First-principles data

rev-vdW-DF2//r2SCAN+rVV10 run on amorphous SiO2 with 4.1 OH/nm², reaction O-H* + Hf(NMe2)4 → O-Hf(NMe2)3* + HNMe2 (Hf(NMe2)4 = tetrakis(dimethylamido)hafnium) at a full inhibitor layer of CF3COOH (bound by CF3COOH + OH* → C2O2F3* + H2O; 3.4 per nm²), 1.45 nm² cell (remark: not checked against measurements; one patch of a glass that a learned potential made; the slab has a lower form) finished: reaction energy (from the separated reactants to the adsorbed products) = -0.44 eV, reaction energy (from the separated reactants to the separated products) = -0.21 eV
HISS run on β-Ga2O3 (C2/m), Cu on Ga's site, on the Ga site with 6 O neighbours at a mean 2.00 Å, net spin 3 μB at charge +1 and 2 μB at charge 0 (remark: from an extrapolated curve; such barriers missed their lab check, and real ones can be far lower) finished: classical capture barrier from the configuration-coordinate curves (electron capture at charge +1) = 1.92 eV
r2SCAN+rVV10 run on amorphous Zr2Al2O7, one H2O molecule, at one cell's lowest site, centred 2.06 Å from the nearest atom of the undisturbed glass, closest contact H to O 1.32 Å, at rest (remark: a learned potential made the glass; bonds of the glass change; for the intact gas, which may also react with the glass) finished: Bader charge of the molecule = -0.05 e, longest bond length in the molecule = 1.098 Å, largest displacement of an atom of the glass = 0.65 Å, strain energy of the glass = 0.68 eV
RPBE//rev-vdW-DF2 run on reaction Al(acac)(CH3)2* → Al(acac)(CH3)* + CH3* on Co(0001), acac: acetylacetonate (remark: no saddle, as the path falls straight to the products; the reactant is unbound in this method, so this means little) finished: energy of the proposed path's top above the adsorbed reactant = 0.12 eV
RPBE on r2SCAN geometries run on Ti (P63/mmc), Pd on Ti's site at the top of the slip by 1/3[-12-10] on (10-10) (remark: not checked against measurements) finished: segregation energy (on the site nearest the fault plane, negative if bound) = -0.042 eV, segregation energy (on the lowest site near the fault, negative if bound) = -0.275 eV
dielectric-dependent r2SCAN hybrid on r2SCAN geometries run on hexagonal AlN (aluminum nitride) (P63mc), pure screw threading dislocation with b = [0001], Burgers vector [0001], line along [0001], core structure: double 6 ring, with bonds between like atoms, dipole array with cores 19 Å apart (remark: not checked against measurements) finished: line energy (core and elastic parts) = 4.839 eV/Å
r2SCAN+rVV10 run on one manganese atom on an unsupported 1T-SnS2 monolayer with two sulfur vacancies, one on each side, at the closest possible distance, at its deepest site (remark: a lower state that displaces an atom of the sheet isn't counted) finished: distance from the sheet's mid-plane = 0.42 Å, Bader charge of Mn = 1.16 e, Hirshfeld moment of Mn = 4.37 μB, net spin moment = 5 μB, shortest Mn-S distance = 2.36 Å
ωB97M-V//ωB97X-D3(BJ) run on the gas-phase dissociative ionization e⁻ + BH(PH3) → B(PH3) + H⁺ + 2 e⁻ (remark: not checked against measurements; a ground state's spin is unsure) finished: thermochemical threshold energy at 0 K = 17.33 eV
rev-vdW-DF2 run on adsorption complex of cyclo[CCHCHCHCH] on the (011) plane of MnP-type RhSi terminated by Si atoms (b the shortest axis, c the longest) (remark: this method missed its lab check) finished: formation energy (against CH4(g) and H2(g)) = 5.58 eV
HISS run on 4H-silicon carbide, gold interstitial, net spin 0 μB at charge +1 and 1 μB at charge 0, in a metastable form at charge +1 (remark: one charge is never the lowest (negative U); such values missed their lab check) finished: emission width at 0 K (electron capture at charge +1) = 0.35 eV, emission width at 0 K (hole capture at charge 0) = 0.35 eV
PBEsol + dilute-defect thermodynamics run on CoSi2 (Fm-3m), Co on Si's site (remark: not checked against measurements) finished: effective (Arrhenius) formation energy at 300 °C (stoichiometric crystal) = 2.69 eV, effective (Arrhenius) formation energy at 300 °C (0.2 at.% excess Co) = 1.81 eV, effective (Arrhenius) formation energy at 300 °C (0.2 at.% excess Si) = 3.21 eV
ωB97M-V//ωB97X-D3(BJ) run on unimolecular decomposition of the free AlF(OH)2 cation to F + Al(OH)2⁺ (remark: not checked against measurements; a structure keeps a stray imaginary mode) finished: dissociation energy at 0 K = 2.52 eV